First-principles data

| Crystal | Space group | Case | Method | Remark | Result |
|---|---|---|---|---|---|
| isolated Cu adatom on clean m-WO$_{3}$(001) | - | not reacted with the substrate | r²SCAN+rVV10 | this method missed its lab check | atomic binding energy to the surface, referenced to the atom in vacuum (positive if bound) 3.50 eV |
| an Al dangling bond (backed by three N) near the interface of Si3N4 on the polar faces of Al0.25Ga0.75N | - | 0.7 Å into the Al0.25Ga0.75N from interface 1, the metal face, (0001), of Al0.25Ga0.75N against Si3N4, total charge 0, reaction: Al-H + HF → Al-F + H2 | HSE06 | one path at one site in one model; not checked against measurements | reaction energy from isolated reactants to isolated products -1.71 eV |
| SiHI$_{2}$(ads) on CoSi$_{2}$(111) (Si-term., 1.8 PF$_{3}$/nm² preadsorbed) | - | 1.12 nm² surface supercell | rev-vdW-DF2 | this method missed its lab check on clean surfaces | formation energy referenced to gas-phase HI, SiH$_{4}$ and H$_{2}$ -2.71 eV |
| clean GaN(10$\bar{1}$0) | - | band of the antisymmetric C-H stretch of CH3 bonded to Si (the 3rd highest in wavenumber of 3 such; 2 modes per cell) at the reacting site after the step SiMe3(NMe2) → SiMe3* + NMe2*, 1.0 nm² supercell | rev-vdW-DF2 | not checked against measurements; the product may have lower forms | infrared intensity I$_{⊥}$ (per cell, field perpendicular to the surface plane) 8.2 km/mol |
| HfO2 on Ge(001) | - | Ge atom (bonded to 1 F at 1.72 Å, 1 O at 1.85 Å and 2 Ge at 2.46 to 2.50 Å; bonded to the added F; 0.6 Å into the Ge from the interface) at a Ge dangling bond (backed by two Ge and one O) with added F (charge 0; 0.2 Å into the amorphous HfO2 from the interface) in a stack | PBEsol ΔSCF on HSE06 geometries | atoms' shifts narrowly missed their lab check; one small model of the interface | change in the same atom's Ge 2p binding energy on introducing the defect 0.52 eV; initial-state contribution to the Ge 2p core-level shift relative to the same atom without the defect 0.32 eV; final-state term of ΔE$_{B}$(Ge 2p) relative to the same atom in the defect-free model 0.20 eV |
| polar Pca2₁ HfO$_{2}$ with cation-site fractions of 3.12% Sr and 3.12% W | - | no applied stress, one SQS realization with cell contents Hf$_{30}$SrWO$_{64}$ | PBEsol | not checked against measurements | isotropic aggregate bulk modulus, (K$_{V}$ + K$_{R}$)/2 204 GPa; shear modulus (Voigt–Reuss–Hill average) 106 GPa |
| the reaction Al(CH3)2Cl* → Al(CH3)2* + Cl* on Al-terminated Al3Ta(110) precovered with 3.6 N(CH3)2 per nm² | - | 1.4 nm² cell | harmonic transition-state theory on rev-vdW-DF2 | this method missed its lab check on clean surfaces' barriers; the layer rearranges into a higher form than its reference, and a lower one may exist; may be too fast, as any rise to the separated fragments isn't counted | log10 of the forward rate constant in s⁻¹ at 200 °C 7.4; log10 of the forward rate constant in s⁻¹ at 300 °C 8.5; log10 of the forward rate constant in s⁻¹ at 400 °C 9.3; log10 of the unblocked reaction probability per gas-surface encounter at 300 °C (no blocking by the layer) -5.5 |
| ferroelectric o-phase (Pca21) HfO$_{2}$ (111) layer between two grounded Ru (0001) contacts | - | 6 cation planes thick, hcp Ru strained to fit the film, abrupt single-domain model, polarization counted from cubic fluorite, with 1/2 F added for each outermost cation at its top interface, polarized away from the top interface | RPBE on r²SCAN+rVV10 geometries | not checked against measurements; includes any change in the interface's reconstruction | energy change from the stoichiometric interface (relative to F2 at 0 K, uncorrected) -2.89 eV per F added |
| 2H-AlN | - | H–Hf defect pair (H$_\text{i}$–Hf$_\text{Al}$), charge -1, C1 symmetry, local vibrational mode: the 3rd highest of 3 | r2SCAN | - | Δω$_{harm}$ (H→D at the defect) -338.9 cm^-1; H/D wavenumber ratio in the harmonic approximation on deuteration of the defect 1.359 |
| DB_As (back bonds to two Ga) near the interface between Al$_{2}$O$_{3}$ and (001)-oriented GaAs with As termination | - | 0.7 Å into the GaAs from interface 1, the upper As-terminated (001) face of GaAs against Al2O3, total charge -1, reaction: As-H + H in a bond of the channel → bare As + H2 | r²SCAN + transition-state theory with a kT/h prefactor | one path at one site in one model; the bonds that change differ from those named; the H2 is bound to the site; an end point may not be fully relaxed; more than one step, with one saddle converged; not checked against measurements | common logarithm of the forward rate coefficient in s⁻¹, with zero-point correction, at 125 °C -6.0; common logarithm of the forward rate coefficient in s⁻¹, with zero-point correction, at 400 °C 2.0 |
| reaction Ru(C2H5)(Cp)* → Ru(C2H5)* + (Cp)* on Ru(10-15) | - | - | harmonic transition-state theory on r²SCAN+rVV10//rev-vdW-DF2 | the same calculation in rev-vdW-DF2 missed its lab check on barriers; an adsorbate's ring lies on the surface, and has nearly left its metal | log10 of the forward rate constant in s⁻¹ at 200 °C 11.2; log10 of the forward rate constant in s⁻¹ at 300 °C 11.5; log10 of the forward rate constant in s⁻¹ at 400 °C 11.8 |
| Ti on Al's site in a stack of amorphous Al2O3 between TiN(001) electrodes with 5.2 more O per nm² | - | 9.4 Å from the electrode's outer plane at interface 1, in the amorphous Al2O3, at a site bonded to 4 O, 8.6×10¹³ per cm² | HSE06 | one site in one model; includes a wider rearrangement of the stack; a lone defect's would differ; a hybrid's energy for a metal is a doubtful reference; not checked against measurements | formation energy at the electrode's Fermi level (against hcp Ti and fcc Al) 0.17 eV |
| 2-atom Re cluster on single-layer hexagonal BN | - | lowest-energy isomer identified, without surface reaction | r²SCAN+rVV10 | this method missed its lab check | energy released per atom when isolated adatoms aggregate into the cluster (positive if exothermic) 1.84 eV; binding energy of one atom to the rest of the adsorbed cluster, relative to an isolated adatom (positive if bound) 3.68 eV; E/atom above the bulk metal 5.90 eV; per-atom atomization energy of the supported cluster, to free atoms and the bare surface 2.06 eV |
| a-Ga$_{2}$O$_{3}$ | - | O atom (bonded to 3 Ga; 3.23 Å from the defect) at interstitial H (charge -1; as H on metal; nearest metals Ga at 1.6 Å, Ga at 1.8 Å, Ga at 3.3 Å, Ga at 3.3 Å and Ga at 3.4 Å) | LAK on r²SCAN geometries | such values missed their lab check; a learned potential made the glass; usually not the lowest form at this charge | NQCC C_Q for ¹⁷O 3.04 MHz |
| MgZnO2 (Pmc21) with Cl on 3.12% of the O sites (1.3×10²¹ cm⁻³) | - | ordered alloy, periodic array of neutral dopants, site beside 2 Mg and 2 Zn, at the undoped r2SCAN lattice, site symmetry m, no spin-orbit coupling | r2SCAN | not checked against measurements; another form is close in energy, and other methods may prefer it | Fermi level relative to the conduction band minimum of the undoped host at the same electron concentration with a jellium background 1.101 eV |
| bilayer of H-MoSeTe (Se-Mo-Te from the bottom) midway between AbA BcB and AbA CaC stacking | - | atomic planes listed from the bottom, A/B/C for anions and a/b/c for cations | HSE06-D3(BJ) on r²SCAN+rVV10 geometries | not checked against measurements | electrostatic potential jump from the vacuum below to the vacuum above 1513.8 mV |
| GaSb | #216 | under equibiaxial tensile strain in the (110) plane, relaxed along the normal | r2SCAN | - | ε$_{⊥}$ at biaxial strain ε$_{∥}$ = 12% -3.8 %; ε$_{⊥}$ at biaxial strain ε$_{∥}$ = 14% -4.3 %; ε$_{⊥}$ at biaxial strain ε$_{∥}$ = 16% -5.0 %; ε$_{⊥}$ at biaxial strain ε$_{∥}$ = 18% -5.8 % |
| β-Si$_{3}$N$_{4}$ | - | Rh at the Si position (Rh$_\text{Si}$), charge 0, spin 1/2, about Cs symmetry, nucleus: N with 2 Si at 1.69 to 1.71 Å and 1 Rh at 1.95 Å, 1.95 Å from the atom with the most spin, mean of 2 alike | r²SCAN on HSE06 geometries | in a test radical the isotropic part was over 25% off the all-electron value | isotropic ¹⁴N hfcc 9.43 MHz; ¹⁴N anisotropic hyperfine constant b (A∥ = a + 2b) 5.85 MHz |
| interstitial O at the metastable form of the coincidence interface of Al-terminated θ-CuAl2(001) with N-terminated WC-type TaN(0001) | - | most stable interstitial site that displaces no host atom, one solute atom per 1.08 nm², matched at 3:15 surface cells, rotated by 15°, TaN strained by 0.1% and -3.7% | r2SCAN | not checked against measurements; an idealized interface, with no sites tried inside the TaN; the clean interface may be only metastable; a lower structure may exist | energy of the segregated solute minus that of the solute at an interstitial site in bulk CuAl$_{2}$ -0.69 eV |
| wurtzite ZnO | #186 | F–Ag defect pair (F$_\text{O}$–Ag$_\text{Zn}$), charge +1, spin 1/2, about Cs symmetry, nucleus: Zn with 4 O at 1.96 to 1.99 Å, 3.25 Å from the atom with the most spin, mean of 2 alike | HSE06 | the isotropic part lacks core polarization | smallest-magnitude principal value of the ⁶⁷Zn hyperfine tensor -4.60 MHz; ⁶⁷Zn HFC tensor eigenvalue of intermediate magnitude -4.79 MHz; ⁶⁷Zn principal hyperfine coupling constant (largest in magnitude) -5.94 MHz |
| regular Si atom (as a self-trapping site) near the interface of nitrided SiO2 on Si(001) | - | 1.3 Å into the amorphous SiO2 from interface 1, at a site bonded to 2 N + 2 O, Fermi level at the VBM of Si | HSE06 | one site in one model; not checked against measurements | formation energy from the neutral site as built, charge 0 0.00 eV |
| hydroxylated (101) face of α-cristobalite (SiO$_{2}$) bearing 4.9 Q³ silanols per nm² | - | etch step (*O)3Si(CH3) + HF(g) + H2O(g) → (*O)3SiF + CH4(g) + H2O(g) (HF replacing CH3, with H2O as the proton's relay), 1.63 nm² supercell | HSE06-D3(BJ)//r²SCAN+rVV10 with a ωB97M-V cluster correction | r2SCAN+rVV10 missed its lab check on barriers; a higher saddle may lie on the way; a lower path may exist; other bonds change too | E$_{a}$ (from the adsorbed state) 2.23 eV; transition-state energy relative to the separated reactants 0.97 eV; ΔE‡_rev (adsorbed products → TS) 2.76 eV |
| HF-mediated Si–N bond cleavage in the SiF$_{3}$-NHSiH$_{3}$ cluster model of SiN_x in water | - | 2 extra explicit H2O, [etchant] = 1 M, associative pathway | r²SCAN-D4/SMD//B3LYP-D4 | this method missed its lab check; the change with temperature is unreliable; rough, as its top isn't a saddle; ωB97M-V's Si-N barriers are far below those from measured etch rates | log10 of the per-bond transition state theory rate in s⁻¹ at 80 °C in 1 M etchant 6.9 |
| bare Si(001)-2×1 surface | - | reaction Ge2H6(g) → Ge2H5* + H* (dissociative adsorption) at neighbouring atoms of two dimers in one row (bare Ge and bare Ge), surface cell area 2.36 nm² | transition-state theory on rev-vdW-DF2//r²SCAN+rVV10 | r2SCAN+rVV10 missed its lab check on barriers | log10 k (s⁻¹) for barrier crossing from the adsorbed state, 400 °C 8.5; log10 k (s⁻¹) for barrier crossing from the adsorbed state, 600 °C 9.1 |